Simulation summary

Task: estimate the DFT-LDA result for the (010) surface of SnGeO4 (Cmmm) (9.8 Å film).
Answer: conduction band minimum below the vacuum level 6.56 eV

Q: What does HSE03 give for the (001) LiSbS<sub>2</sub> surface (C2/c) (10.9-Å-thick slab) (remark: doubtful: the k-points may have missed a band edge, or a crossing of bands)?
A: The conduction band minimum below the vacuum level is 4.15 eV.

Task: estimate the PBEsol+D3 result for the (001) face of NaAsF<sub>6</sub> (sodium hexafluoroarsenate) (Fm-3m) (12.1-Å-thick slab).
Answer: conduction band minimum below the vacuum level 4.88 eV

Task: estimate the GGA-PBE result for the (11-20) GaBNP surface (R3m) (8.0-Å-thick slab).
Answer: conduction band minimum below the vacuum level 4.33 eV

Q: What does GGA-PBEsol give for the (11-20) face of CuGaS<sub>2</sub> (copper gallium disulfide) (P3m1) (7.5-Å-thick slab)?
A: The conduction band minimum below the vacuum level is 4.18 eV.

Task: estimate the HSE result for the (100) Mg<sub>4</sub>CdS<sub>5</sub> surface (I-4m2) (8.1-Å-thick slab).
Answer: conduction band minimum below the vacuum level 3.13 eV

Task: estimate the GGA-PBE result for the (010) Ba<sub>2</sub>LaTaO<sub>6</sub> surface (C2/m) (9.1-Å-thick slab).
Answer: conduction band minimum below the vacuum level 2.39 eV

Task: estimate the PBE+D3 result for a 2D form of GaS (gallium(II) sulfide).
Answer: conduction band minimum below the vacuum level 3.68 eV

Task: estimate the optB86b-vdW result for a sheet of α-SnO (P4/nmm) (2 layers).
Answer: conduction band minimum below the vacuum level 3.63 eV
When SnO (P4/nmm) is measured, the electron affinity is 3.8 eV (printed film about 4 nm thick, UPS).

Q: What does GGA-PBEsol give for the (11-20) GaAlN<sub>2</sub> surface (P3m1) (6.3-Å-thick slab)?
A: The conduction band minimum below the vacuum level is 3.65 eV.

Task: estimate the r²SCAN result for the (10-10) KSnAs surface (P6<sub>3</sub>mc) (3.6-Å-thick slab).
Answer: conduction band minimum below the vacuum level 3.67 eV

Q: What does GGA-PBEsol give for the (010) In<sub>2</sub>Ga<sub>3</sub>As<sub>4</sub>Sb surface (Cm) (6.3-Å-thick slab)?
A: The conduction band minimum below the vacuum level is 4.70 eV.

Task: estimate the DFT-LDA result for a sheet of Mo2S3Te (Cm) (2 layers) (remark: doubtful).
Answer: conduction band minimum below the vacuum level 5.65 eV

Q: What does RPBE+D3 give for neutral V<sub>As</sub> in a sheet of BAs (boron arsenide) (32-site supercell)?
A: The conduction band minimum below the vacuum level is 4.53 eV.

Task: estimate the GGA-PBEsol result for the (11-20) Ga<sub>2</sub>AlPAs<sub>2</sub> surface (P3m1) (4.0-Å-thick slab).
Answer: conduction band minimum below the vacuum level 3.77 eV

Q: What does DFT-LDA give for the (010) AlGaAs<sub>2</sub> surface (Cm) (11.9-Å-thick slab)?
A: The conduction band minimum below the vacuum level is 4.13 eV.